r2SCAN run on Mo3Cr2 in P4/mmm finished: heat of formation = 0.18 eV atom⁻¹
PET-OMat-S (machine-learned potential) run on Ti4ReSe8 in C2/m finished: heat of formation = -0.94 eV atom⁻¹